Calculated properties

| compound | space group | system | theory | remark | result |
|---|---|---|---|---|---|
| W<sub>4</sub>VGe<sub>2</sub>Si<sub>8</sub> | Fmm2 | neutral vanadium-on-Ge antisite defect, 45-atom cell | r²SCAN | - | average outward movement of the atoms coordinating the defect site -0.018 Å; max. displacement of host atoms 0.071 Å |
| Y8GeSe3S3 | R-3m | neutral Se vacancy, 30-atom cell | r²SCAN | - | average outward movement of the atoms coordinating the defect site -0.052 Å; max. displacement of host atoms 0.071 Å |
| Al<sub>3</sub>Fe<sub>4</sub>Ta | P4/mmm | neutral Al-site vacancy (next to 5 Al, 8 Fe and 1 Ta), 32-atom cell | r²SCAN | doubtful | average outward movement of the atoms coordinating the defect site -0.101 Å; max. displacement of host atoms 0.349 Å |
| Ga<sub>7</sub>Ni<sub>3</sub> | Im-3m | neutral Ni-site vacancy, 40-atom cell | r²SCAN | - | average outward movement of the atoms coordinating the defect site -0.021 Å; max. displacement of host atoms 0.081 Å |
| BiLa<sub>4</sub>AsSe<sub>2</sub> | P2/m | neutral La-site vacancy (next to 1 As, 2 Bi and 3 Se), 32-atom cell | r²SCAN | - | average outward movement of the atoms coordinating the defect site 0.011 Å; max. displacement of host atoms 0.154 Å |
| Zn<sub>4</sub>AuPtLa<sub>2</sub> | Amm2 | neutral Au-site vacancy, 32-atom cell | r²SCAN | - | average outward movement of the atoms coordinating the defect site -0.053 Å; max. displacement of host atoms 0.256 Å |
| Mo<sub>2</sub>Ti<sub>3</sub>WC<sub>6</sub> | C2/m | neutral C-site vacancy (next to 2 Mo, 3 Ti and 1 W), 36-atom cell | r²SCAN | - | average outward movement of the atoms coordinating the defect site 0.106 Å; max. displacement of host atoms 0.140 Å |
| Pd<sub>2</sub>BaGe | P6<sub>3</sub>/mmc | neutral Pd-on-Ge antisite defect, 32-atom cell | r²SCAN | - | average outward movement of the atoms coordinating the defect site 0.051 Å; max. displacement of host atoms 0.058 Å |
| Al<sub>2</sub>Ga<sub>4</sub>N<sub>5</sub>P | R3 | neutral P-on-Al antisite defect (site 2 of 2), 24-atom cell | HSE | - | average outward movement of the atoms coordinating the defect site 0.188 Å; max. displacement of host atoms 0.493 Å |
| MnRh5Cu2 | I4/mmm | neutral Mn vacancy, 32-atom cell | r²SCAN | - | average outward movement of the atoms coordinating the defect site -0.043 Å; max. displacement of host atoms 0.048 Å |
| Hg2Zn4S5Se | P3m1 | neutral Zn vacancy (site 2 of 4), 36-atom cell | r²SCAN | - | average outward movement of the atoms coordinating the defect site -0.144 Å; max. displacement of host atoms 0.240 Å |
| YLa<sub>3</sub>Sb<sub>4</sub> | Cmmm | neutral La-site vacancy (site 1 of 2), 32-atom cell | r²SCAN | - | average outward movement of the atoms coordinating the defect site 0.081 Å; max. displacement of host atoms 0.100 Å |
| InAl6P4As3 | R3m | neutral As-on-Al antisite (site 3 of 6), 42-atom cell | HSE | - | average outward movement of the atoms coordinating the defect site 0.125 Å; max. displacement of host atoms 0.142 Å |
| SnSi<sub>2</sub> | Pm | neutral Sn-site vacancy (site 1 of 4), 24-atom cell | r²SCAN | doubtful: a label or description may not fit the structure that was computed | average outward movement of the atoms coordinating the defect site -0.831 Å |
| Sr3HfV2O9 | P-3m1 | neutral Sr vacancy (site 1 of 2), 30-atom cell | r²SCAN | - | average outward movement of the atoms coordinating the defect site 0.039 Å; max. displacement of host atoms 0.155 Å |
| Pt5Cu6 | P1 | neutral Pt vacancy (site 2 of 5), 33-atom cell | r²SCAN | - | average outward movement of the atoms coordinating the defect site -0.048 Å; max. displacement of host atoms 0.113 Å |